Simulation summary

Formula, Symmetry, Case, Theory, Density of states within about 0.4 eV of the Fermi level [states/eV per atom]
ZrTi4Fe5, P4/mmm, "neutral Zr vacancy, 40-atom cell", DFT-PBEsol, 0.574